Calculated properties

Compound & Symmetry & Theory & Remark & Mixing energy relative to Mg3P2 and Mg3As2 in the Pn-3m structure [meV/atom] \\
\hline
rhombohedral Mg6AsP3 & R-3m & PW91 & doubtful: the cell and its end members may not have kept one structure & 1.071 \\